First-principles data

rigid-ion Morse (force field) predicts that MgZnSiGeO6 (R3) (+1% uniaxial strain along [0001]) has an atomic volume of 9.5 A^3/atom. SevenNet-l3i5 (machine-learned potential) gives Na4RuIrO6 (C2, #5) a wavenumber of the lowest-lying optical phonon at the Brillouin zone centre (negative if imaginary) of 110.3 cm⁻¹.